{"compound": "tetragonal CdHgTl2Cl2", "space_group": "P-4m2", "method": "DFT (LDA)", "remark": "doubtful: it includes the strain energy of another functional's geometry", "energy of mixing from HgTlCl and CdTlCl in the P4/nmm structure [meV/atom]": -14.39}